Simulation summary

F_O substitutional defect in the TiN(001)/m-HfO2(010)/TiN(001) heterostructure with 3.7 O/nm² in excess, 2.0 Å from the outermost atomic plane of the electrode at interface 1, coordinated by 2 Hf and 1 Ti, 9.4×10¹³ cm⁻² by DFT (PBEsol) (remark: one site in one model) => number of electrons the electrode gains from the defect, from Bader analysis 0.39, atoms-in-molecules (AIM) net charge on the fluorine atom -0.81 e